DFT results

1. La3Au3BiSbPH3 (R3, No. 146): DFT-HSE06 calculated energy band gap 0.63 eV
2. AlCu (I41/amd): DFT-HSE06 calculated energy band gap 0.00 eV [measured: AlCu (body-centered orthorhombic): band gap 0 eV (metallic, no gap)]
3. TiMo5 (Cmmm, No. 65), at the lattice parameters of VMo5: HSE03 calculated energy band gap 0.00 eV
4. C54 TiGe2 (Fddd): HSEsol calculated energy band gap 0.00 eV [measured: band gap 0 eV (metallic, no gap)]